With MACE-MPA-0 (machine-learned potential), we obtain for K2FeCoSe4 (C2) a lowest optical phonon at the zone centre (negative if imaginary) of 42.74 cm⁻¹.

Calculations on Pd2LaAs2 (#139) with DFT (PBE) yield a lowest optical phonon at the zone centre (negative if imaginary) of 40.14 cm⁻¹.

With SevenNet-0 (machine-learned potential), we obtain for Fe2PbOS2 (#59) (remark: doubtful: it relaxed to a cell whose proportions differ from the given one's by over 8%) a lowest optical phonon at the zone centre (negative if imaginary) of 11.46 cm⁻¹.

Calculations on MoTiBi2O8 (#5) with PET-MAD-S 1.6 (machine-learned potential) yield a lowest optical phonon at the zone centre (negative if imaginary) of 25.65 cm⁻¹.

With DFT (PBE), we obtain for rock-salt CaS (#225) (+2% uniaxial strain along [001], other dimensions held) a lowest optical phonon at the zone centre (negative if imaginary) of 183.0 cm⁻¹, a mean electronic relative permittivity of 4.951, a long-wavelength refractive index (mean over directions) of 2.225 and a birefringence (extraordinary less ordinary index) of -0.011.

With SevenNet-l3i5+D3(BJ) (machine-learned potential), we obtain for HfSSe (#11) (-0.8% uniaxial strain along [001]) a lowest optical phonon at the zone centre (negative if imaginary) of 60.33 cm⁻¹.

Calculations on 2H-Ge (+3% uniaxial strain along [11-20]) with rev-vdW-DF2 yield a lowest optical phonon at the zone centre (negative if imaginary) of 46.61 cm⁻¹.

With MACE-MPA-0 (machine-learned potential), we obtain for In2GaBTe6 (P-6m2) a lowest optical phonon at the zone centre (negative if imaginary) of -231.2 cm⁻¹.